Calculated properties

crystal; system; theory; remark; result
the gas-phase ligand exchange Mo(CH2CHCH2)4 + SiH3N(CH3)2 → Mo(CH2CHCH2)3(N(CH3)2) + SiH3CH2CHCH2; -; ωB97X-D3(BJ); -; "reaction entropy change ΔS at 298 K and a pressure of 1 bar 41.1 J/(mol K); zero-point vibrational energy contribution to the heat of reaction -8.0 kJ/mol"
bare α-Al2O3(1-102); C atom (bonded to 2 O and C, and to O of the surface) of intact adsorbed acetic acid, coverage 0.82 per nm²; PBEsol ΔSCF on r²SCAN+rVV10 geometries; at best metastable, as a reacted form is lower; C 1s BE (vs. E_vac of the adsorbate-free surface, one-point calibration to experiment) 294.80 eV
pristine (10-10)-oriented slab of wurtzite-phase ZnO; "Cl atom (in Cl3Si; bonded to Si; Cl-Si 2.02 Å; one of 2 alike) of the adsorbed product of the step Si2Cl6 → SiCl3* + SiCl3* (SiCl3 = trichlorosilyl), adsorption density 0.75 nm⁻²"; HSE06 ΔSCF on r²SCAN+rVV10 geometries; "not checked against measurements; the product may have lower forms"; Cl 2p3/2 core-level shift (CLS) from the line of Cl bound to Si in gas-phase Si₂Cl₆ -0.99 eV
In-Zn-O in the amorphous phase (In:Zn at. ratio 2:1); "O atom (bonded to 4 In; 3.28 Å from the defect) at an O vacancy (charge +2; the missing O was bonded to 4 In; nearest metals In at 2.1 Å, In at 2.3 Å, In at 2.5 Å, In at 2.6 Å and In at 3.3 Å)"; LAK on r²SCAN geometries; "such values missed their lab check; a learned potential made the glass"; ¹⁷O quadrupolar coupling constant C_Q 2.07 MHz
bare monoclinic HfO₂(-111); "reaction InMe2* → InMe* + Me* (further dissociation; following InMe3 → InMe2* + Me*; the grafted In is bonded to two O of the surface), computational cell spanning 1.31 nm^2"; r²SCAN+rVV10; not checked against measurements; reaction energy 1.08 eV
zinc-blende Si₀.₅Ge₀.₅; Cr interstitial (Crᵢ), ordered alloy, q = +1, S = 5/2, near-T_d; DD-PBE0 on HSE06 geometries; -; "total spin-up minus spin-down population of the Cr atoms 3.84 electrons; total spin-up minus spin-down population of the Ge atoms 0.54 electrons; total spin-up minus spin-down population of the Si atoms 0.62 electrons"
amorphous In-Ga oxide (In:Ga = 2:1); O atom (bonded to 2 In and 1 Ga at 1.87 to 2.23 Å), defect-free, quenched sample 7; HSE06 on r²SCAN geometries; "such values missed their lab check; a learned potential made the glass"; ¹⁷O quadrupolar coupling constant C_Q 4.85 MHz
F⁻ attack with NH₄⁺ on the Ge-Ge bond of GeH(GeH₃)(OH)-GeH₃ in aqueous solution (germanium cluster model); direct mechanism with no adduct intermediate, 3 additional explicit waters, preformed etchant complex at 1 mol/L; ωB97M-V/SMD//B3LYP-D4; "this method missed its lab check; no saddle was found, so a constrained structure stands in for it"; ΔG(separated reactants → transition state 2) for forming the Ge–O bond at 25 °C 115.7 kJ/mol
an antiparallel bilayer of CdI2-type ZnBr2 on ZrSe2 in AbC BaC stacking; sites lettered from the bottom, anions in capitals, strained to a common lattice; HSE06-D3(BJ) on r²SCAN+rVV10 geometries; not checked against measurements; potential step (top vacuum minus bottom vacuum) 41.6 mV
2H-WSe₂ (P63/mmc) with a substitutional Cl_Se density of 6.7×10²⁰ cm⁻³ (2.08% of the Se sublattice); bulk layered material, ordered neutral dopants, lattice constants fixed at pristine r2SCAN+rVV10 values, SOC neglected; r²SCAN on r²SCAN+rVV10 geometries; "not checked against measurements; the sampled k-points may miss some valleys"; height of the Fermi level above the conduction band bottom in the undoped crystal with the same free-electron density and a uniform neutralising background 0.160 eV
aqueous oxidation of the Si-Si bond of Si(OH)3-Si(OH)3 (a cluster model of silicon) by peracetic acid; 1 M etchant, +3 explicit H2O, multi-step oxidation; ωB97M-V/SMD//B3LYP-D4; this method missed its lab check; "E_el(reactant complex) − E_el(separated reactants) -61.8 kJ/mol; electronic energy of the first saddle point (Si–O bond formation) measured from the separated reactants 11.4 kJ/mol; ΔE_el(separated reactants → intermediate adduct) -14.7 kJ/mol; electronic energy of the second transition state relative to the separated reactants, Si-O forms, Si-Si breaks, O-O breaks and H transfer -0.7 kJ/mol; E_elec(PC) rel. to isolated reactants -671.2 kJ/mol"
Ga-Zn-O in the amorphous phase (Ga:Zn at. ratio 1:1); "H atom (neighbours Ga at 1.60 Å (which has 3 O), Ga at 2.02 Å (3 O); nearest O at 2.60 and 2.70 Å) at an O vacancy holding one H (charge 0; as H on metal; the missing O was bonded to 2 Ga and 2 Zn; nearest metals Ga at 1.7 Å, Ga at 1.9 Å, Zn at 2.2 Å, Zn at 2.4 Å and Zn at 3.5 Å)"; LAK on r²SCAN geometries; "not checked against measurements; a learned potential made the glass; this form is never the stable one in HSE06"; "¹H Fermi contact hyperfine coupling 66.7 MHz; smallest-magnitude eigenvalue of the ¹H hyperfine matrix 60.0 MHz; ¹H HFCC (intermediate-magnitude principal component) 61.6 MHz; principal ¹H hyperfine coupling constant of greatest magnitude 78.4 MHz"
TS of the protolysis Mo(OH)Cl₄(g) + H₂O(g) → Mo(OH)₂Cl₃(g) + HCl(g); via the spin-doublet route; ωB97X-D3(BJ); -; "d(H–Cl) of the forming bond 1.42 Å; Mayer bond index for the forming H-Cl bond 0.67"
rutile TiO₂ with 1 Ti replaced by Y and 1 by Sb in a supercell of 16 formula units; lowest-energy configuration found, relaxed to zero stress, space group Cm; HSE06 on r²SCAN+rVV10 geometries; "not checked against measurements; the rutile cell can't hold a distortion that may lower it"; computed band-gap energy 3.41 eV
dangling bond on a Ga atom back-bonded to two As and one O, near the interface between Al₂O₃ and In₀.₅Ga₀.₅As(001) terminated by cations; 0.5 Å into the In0.5Ga0.5As from interface 1, the upper cation-terminated (001) face of In0.5Ga0.5As against Al2O3, total charge 0, reaction: Ga• + HF → Ga-F + H; r²SCAN; "one path at one site in one model; the released atom ends up bonded, not free; an end point may not be fully relaxed; more than one step, with one saddle converged; the path dips below its start; the reactants have a lower arrangement; not checked against measurements"; forward activation energy 0.62 eV
thermal ALD of ZrAl3 on Al-terminated D023-ZrAl3(110) from ZrCpCl3, then Al(CH3)3; doses: 10 Pa for 2 s then 100 Pa for 10 s, with 5 s purges; a mean-field microkinetic model on optB88-vdW//rev-vdW-DF2 (worse than guessing on published processes); "this model missed its lab check; the model has no sink for the precursor's carbon, so any that stays limits growth; no growth of ZrAl3, with solid C favoured; that may be false, as this functional puts deposition too far uphill"; "net growth per cycle (GPC) of Al at 200 °C 0.00 atoms/nm²; net growth per cycle (GPC) of Zr at 200 °C 0.00 atoms/nm²; net growth per cycle (GPC) of Al at 300 °C 0.00 atoms/nm²; net growth per cycle (GPC) of Zr at 300 °C 0.00 atoms/nm²"